Simulation summary

Compound & Space group & Case & Method & Remark & Result \\
\hline
Nb8Au & I4/mmm & (100) surface, 4.8 Å film & PET-MAD-S 1.6 (machine-learned potential) & - & surface formation energy 2.90 J/m2 \\
(110) V$_{3}$Al surface & P4/mmm & t$_{film}$ = 4.3 Å & HSE06 & - & electronic density of states near the Fermi level (within about 0.2 eV) 0.743 states/eV per atom \\
MgYSc2O & P4/mmm & - & r²SCAN & - & lattice parameter along the a axis 4.521 Å; unit cell dimension c 4.778 Å \\
Al$_{7}$P$_{2}$As$_{5}$ & Imm2 & neutral V$_\text{P}$, relative to the pure elements, supercell of 28 atoms & optB88-vdW & doubtful: it includes the strain energy of another functional's geometry & formation energy E$_{f}$ 4.05 eV \\
KAg2SbSe4 & I-42m & neutral Se vacancy, 32-atom cell & HSE06 & doubtful & computed maximum bandgap in the neighbourhood of the Fermi energy 1.078 eV \\
L12 PdCu$_{3}$ & - & In$_\text{Cu}$, 1-in-24 replacement & r²SCAN & doubtful & ΔE$_{sub}$ -0.66 eV \\
(100) Pd$_{2}$Cu$_{2}$InSn surface & I4mm & t$_{film}$ = 3.8 Å & SevenNet-0 (machine-learned potential) & - & surface formation energy 1.05 J/m2 \\
Hf2SnS4Se2 & P-3m1 & Te substituting for Se, 1 in 8 & r²SCAN+D3(BJ) & - & ΔE$_{sub}$ 0.79 eV \\
TiAl3-type VPd$_{3}$ & - & Ta$_\text{V}$, 1-in-8 replacement & HSE06 & doubtful & total spin magnetic moment of the cell 14.19 μ_B \\
Ag$_{4}$Al$_{3}$ & - & (100) surface slab, film thickness ~11 Å, {211}-oriented with respect to the parent cubic axes & N12 & - & workfunction 4.22 eV \\
Ni3Si & I4/mmm & neutral Ni vacancy (site 1 of 3), 32-atom cell & LDA & - & electronic density of states near the Fermi level (within about 0.4 eV) 0.917 states/eV per atom \\
RuCuZn$_{2}$ & C2/m & - & PBEsol & - & electronic density of states near the Fermi level (within about 0.4 eV) 0.544 states/eV per atom \\
LaNiRuGe$_{2}$ & F222 & - & BEEF-vdW & - & volume 18.5 A^3/atom \\
Ca$_{2}$CuO$_{3}$ & Immm & - & PBEsol & - & electronic density of states near the Fermi level (within about 0.4 eV) 0.128 states/eV per atom \\
Mn$_{3}$B$_{2}$ & P4/mbm & neutral V$_\text{B}$, 40-atom supercell & r²SCAN & - & electronic density of states near the Fermi level (within about 0.4 eV) 0.575 states/eV per atom; near-E$_{F}$ spin polarization 40.98 %; maximum spin magnetic moment on a single atom 2.485 μ_B \\
VCr$_{2}$Fe$_{6}$ & Immm & - & r²SCAN & doubtful & heat of formation 0.07 eV atom⁻¹ \\
(100) Ba$_{2}$YTaO$_{6}$ surface & I4/m & t$_{film}$ = 5.9 Å & r²SCAN+D3(BJ)-ATM & - & EA 1.12 eV \\
CdSb2 & P-3m1 & (0001) surface, 11.0 Å film & PBEsol & - & electronic density of states near the Fermi level (within about 0.2 eV) 0.738 states/eV per atom \\
HfAs & R3m & neutral Hf$_\text{i}$, 28-atom supercell & r²SCAN & - & electronic density of states near the Fermi level (within about 0.4 eV) 0.402 states/eV per atom \\
ScWF$_{6}$ & Fm-3m & - & r²SCAN & - & electronic density of states near the Fermi level (within about 0.4 eV) 0.935 states/eV per atom \\
La$_{2}$AsSe & P4/mmm & Te$_\text{Se}$, 1-in-8 replacement & HSEsol & - & electronic density of states near the Fermi level (within about 0.4 eV) 0.302 states/eV per atom \\
HfSeTe & P2$_{1}$/m & - & HSEsol & - & computed lowest direct bandgap 0.513 eV \\
Fe$_{2}$RuIr$_{8}$ & C2/m & - & HSE06 & not the ground state & electronic density of states near the Fermi level (within about 0.4 eV) 0.571 states/eV per atom; near-E$_{F}$ spin polarization -4.54 %; maximum spin magnetic moment on a single atom 3.476 μ_B \\
NbPo$_{2}$H & R3m & free-standing 2D crystal, 2L & HSE06+D3 & - & computed electronic band gap 1.26 eV \\
K$_{4}$BeAs$_{2}$ & R-3m & - & HSE06 & - & computed maximum bandgap in the neighbourhood of the Fermi energy 1.557 eV; computed HOMO-LUMO gap 1.557 eV \\
ordered Sc$_{0.25}$In$_{0.5}$Al$_{0.25}$N & Amm2 & - & r²SCAN & - & lattice parameter along the a axis 3.397 Å; lattice constant b 6.871 Å; unit cell dimension c 9.517 Å \\
BaLaO & P4/nmm & S substituting for O, 1 in 8 & r²SCAN+rVV10 & - & electronic density of states near the Fermi level (within about 0.4 eV) 1.143 states/eV per atom \\
V8Co3Pd9 & Cm & - & PET-OMat-S (machine-learned potential) & - & heat of formation -0.15 eV atom⁻¹ \\
SrCuP & P-6m2 & neutral He$_\text{i}$, relative to the pure elements, supercell of 24 atoms & MS-PBEl & doubtful: it includes the strain energy of another functional's geometry & formation energy E$_{f}$ 1.15 eV \\
In2Si2O7 & C2/m & Mo substituting for In, 1 in 6 & r²SCAN+rVV10 & - & computed maximum bandgap in the neighbourhood of the Fermi energy 2.424 eV; computed HOMO-LUMO gap 1.101 eV \\
MnCr$_{2}$GeSe$_{6}$ & R3 & neutral V$_\text{Cr}$ (site 2 of 2), 30-atom supercell & r²SCAN & - & electronic density of states near the Fermi level (within about 0.4 eV) 0.373 states/eV per atom; near-E$_{F}$ spin polarization 45.87 %; total spin magnetic moment of the cell 25.72 μ_B; maximum spin magnetic moment on a single atom 4.039 μ_B \\
SrPtAuAl5 & Imm2 & (100) surface, 4.1 Å film & vdW-DF2 & doubtful & electronic density of states near the Fermi level (within about 0.2 eV) 0.658 states/eV per atom \\